Calculated properties

PBEsol predicts that the (10-10) surface of MnFeTe2 (space group P-3m1) (3.5 Å film) has a workfunction of 4.57 eV.
PBE predicts that the (10-10) surface of ZrTaC2 (space group R-3m) (3.7 Å film) has a workfunction of 3.16 eV.
PW91 predicts that a free-standing 2D crystal of Hf1 S4 V1 has a workfunction of 6.01 eV.
PBE+D3 gives Cl substituting for S in a sheet of SnSSe (14.3% Cl) (remark: doubtful: the k-mesh, or the interpolation on it, may be too coarse) a workfunction of 5.26 eV.
BLYP predicts that the (112̄0) N2 W1 Zr1 surface (space group No. 187) (slab thickness = 5.5 Å) has a workfunction of 2.99 eV.
PBE+D3(BJ) gives the (100) surface of MgPb (space group Pmma) (13.3 Å film) a workfunction of 3.89 eV.
SCAN predicts that the (111) surface of L12 Pd3Sn (space group Pm-3m) (11.5 Å film) has a workfunction of 4.76 eV.
revPBE gives the (010) surface of NbIrGe (space group Pnma) (7.8 Å film) a workfunction of 4.47 eV.